DFT results

crystal, space group, theory, remark, net magnetic moment μ [μB/atom]
PbFe2F6, C2/c, PBE+U, the magnetic order is undecided, 0.00
Sc2GaAs, Cmcm, r²SCAN, -, 0.00
HfZr2TiAl3, P-6m2, r²SCAN, -, 0.00
LiMnSiO4, Cmcm, r2SCAN+U, -, 0.00